r2SCAN+rVV10 gives a single Ru adatom at an A step (with a square microfacet), with In in every third site of its edge, of Ru(0001) (remark: this method missed its lab check on barriers; the adatom is metastable, as it's lower once it enters or rearranges the surface; the program warned about an electronic state; the slab's magnetism may be an artefact; the added element's arrangement is assumed) a barrier for descending the step by exchange, from its upper edge of 0.437 eV and a Ehrlich-Schwoebel barrier by exchange (descent saddle less terrace saddle) of 0.099 eV.